{"compound": "F-43m GaAs with [Te_As] = 1.4×10²¹ cm⁻³ (6.25% of As sites)", "system": "without spin-orbit coupling, periodic arrangement of neutral dopant atoms, undoped bulk r2SCAN cell dimensions", "method": "r2SCAN", "remark": "not checked against measurements", "number of free electrons per dopant": 1}
{"compound": "zirconium-doped R3m InGaZnO4 with a dopant concentration of 1.4×10²¹ cm⁻³ (11.1% of the zinc sites)", "system": "crystal with separate Ga and Zn layers, neutral dopants in a periodic supercell, undoped r2SCAN lattice parameters, without SOC", "method": "TASK on r2SCAN geometries", "remark": "not checked against measurements", "number of free electrons per dopant": 2}
{"compound": "antimony-doped germanium (Fd-3m) with a substitutional dopant concentration of 2.0×10²⁰ cm⁻³ (0.463 at.%)", "system": "periodic arrangement of neutral dopant atoms, undoped bulk r2SCAN cell dimensions, without spin-orbit coupling, E_CBM evaluated at L", "method": "TASK on r2SCAN geometries", "remark": "not checked against measurements", "number of free electrons per dopant": 1}
{"compound": "hydrogen-doped R3m InGaZnO4 with a dopant concentration of 1.4×10²¹ cm⁻³ (2.78% of the oxygen sites)", "system": "crystal with Ga and Zn in separate layers, periodic array of neutral dopants, site beside 1 Ga and 3 Zn, at the undoped r2SCAN lattice, site symmetry m, no spin-orbit coupling", "method": "LAK on r2SCAN geometries", "remark": "not checked against measurements", "number of free electrons per dopant": 1}
{"compound": "P42/mnm phase of SnO2 containing 1.1×10²¹ tungsten atoms per cm³ in place of 4.17% of its tin atoms", "system": "without spin-orbit coupling, periodic arrangement of neutral dopant atoms, undoped bulk r2SCAN cell dimensions", "method": "LAK on r2SCAN geometries", "remark": "not checked against measurements; one dopant per cell can't show mixed charge states; dopant states pin the Fermi level, so the carrier count is an estimate", "number of free electrons per dopant": 0.55}
{"compound": "antimony-doped silicon (Fd-3m) with a substitutional dopant concentration of 9.2×10²⁰ cm⁻³ (1.85 at.%)", "system": "without spin-orbit coupling, periodic arrangement of neutral dopant atoms, undoped bulk r2SCAN cell dimensions", "method": "TASK on r2SCAN geometries", "remark": "not checked against measurements", "number of free electrons per dopant": 1}
{"compound": "P-4m2 phase of Si3Ge with tellurium substituted for 6.25% of its germanium atoms (7.5×10²⁰ dopants per cm³)", "system": "ordered alloy phase, periodic dopants in the neutral charge state, undoped r2SCAN lattice vectors, spin-orbit effects omitted", "method": "HSE06 on r2SCAN geometries", "remark": "not checked against measurements", "number of free electrons per dopant": 2, "calculated band gap of the undoped host [eV]": 0.908}
{"compound": "F-43m InAs with [Si_In] = 1.1×10²¹ cm⁻³ (6.25% of In sites)", "system": "periodic doping, neutral charge state, lattice vectors held at pristine r2SCAN+rVV10 values, SOC off", "method": "TASK on r2SCAN geometries", "remark": "not checked against measurements", "number of free electrons per dopant": 1}